compound & space group & case & method & remark & result \\
\hline
Au8Al & C2/m & (100) surface, 4.4 Å film & r²SCAN & doubtful & average DOS within approximately ±0.2 eV of the Fermi level 0.289 states/eV per atom \\
AlTa$_{3}$ & - & film with its surfaces parallel to the (010) planes, around 10 Å in thickness, indices relative to the ordered structure's axes, outermost Al exchanged for In & TM & - & average DOS within approximately ±0.2 eV of the Fermi level 0.956 states/eV per atom \\
Y4AlCl5 & C2/m & (010) surface, 5.6 Å film & AM05 & - & average DOS within approximately ±0.2 eV of the Fermi level 0.767 states/eV per atom \\
AuPd$_{4}$Sc$_{5}$ & P4/mmm & - & HSE12 & - & average DOS within approximately ±0.2 eV of the Fermi level 0.472 states/eV per atom \\
GdCr2Si2 & I4/mmm & (100) surface, 5.7 Å film & PBEsol & doubtful & average DOS within approximately ±0.2 eV of the Fermi level 0.771 states/eV per atom; spin polarization near the Fermi level -5.18 %; maximum spin magnetic moment on a single atom 7.016 Bohr magnetons \\
(101)-oriented ScZn$_{3}$Zr$_{2}$ surface & P4/mmm & 12.4-Å-thick slab & r²SCAN & - & average DOS within approximately ±0.2 eV of the Fermi level 0.799 states/eV per atom \\
(010)-oriented AgW$_{5}$ surface & Cmmm & 13.9-Å-thick slab & HSE06 & - & average DOS within approximately ±0.2 eV of the Fermi level 0.679 states/eV per atom \\
TiAl & I41/amd & (001) surface, 10.9 Å film & r²SCAN & - & average DOS within approximately ±0.2 eV of the Fermi level 0.675 states/eV per atom \\
Ca3Ag2Ge4 & C2/m & (010) surface, 6.5 Å film & r²SCAN & - & average DOS within approximately ±0.2 eV of the Fermi level 0.400 states/eV per atom \\
(10-10)-oriented Ge$_{2}$Ir$_{2}$LaMg surface & P-3m1 & 7.5-Å-thick slab & HSE06 & doubtful & average DOS within approximately ±0.2 eV of the Fermi level 0.571 states/eV per atom \\
(11-20)-oriented CoMoRu$_{2}$ surface & P-6m2 & 4.0-Å-thick slab & PBEsol & - & average DOS within approximately ±0.2 eV of the Fermi level 1.165 states/eV per atom; spin polarization near the Fermi level -24.05 %; maximum spin magnetic moment on a single atom 1.682 Bohr magnetons \\
(100)-oriented Au$_{4}$In$_{2}$SbSn surface & I4/mmm & 5.6-Å-thick slab & r²SCAN & doubtful & average DOS within approximately ±0.2 eV of the Fermi level 0.365 states/eV per atom \\
(110)-oriented RhRuTiZn surface & P4mm & 6.5-Å-thick slab & PBEsol & - & average DOS within approximately ±0.2 eV of the Fermi level 0.766 states/eV per atom \\
(10-10)-oriented AlCHf$_{2}$ MAX phase surface & - & 11.2-Å-thick slab & HSEsol & - & average DOS within approximately ±0.2 eV of the Fermi level 0.372 states/eV per atom \\
(001)-oriented N$_{5}$Zr$_{4}$ surface & C2/m & 20.4-Å-thick slab & r2SCAN+rVV10 & - & average DOS within approximately ±0.2 eV of the Fermi level 0.193 states/eV per atom \\
(001)-oriented Cr$_{2}$Pt$_{4}$Rh$_{3}$ surface & C2/m & 7.6-Å-thick slab & r²SCAN & not the ground state; doubtful & average DOS within approximately ±0.2 eV of the Fermi level 1.173 states/eV per atom; spin polarization near the Fermi level 44.87 %; maximum spin magnetic moment on a single atom 3.220 Bohr magnetons \\